compound; system; theory; highest occupied orbital energy of the initial slab on the absolute vacuum scale [eV]; energy of the lowest unoccupied state of the initial slab, referenced to vacuum [eV]; dipole change Δμ per cell along the outward surface normal (adsorbed-product state minus starting surface) [e Å]
hydroxylated α-quartz SiO2(0001) (9.7 geminal silanols/nm²); etch step (*O)2SiF2 + COF2(g) → (*O)SiF3 + *OCOF (COF2 breaking the Si-O back bond), simulation cell of 1.44 nm²; r2SCAN+rVV10; -8.17; -1.95; -0.14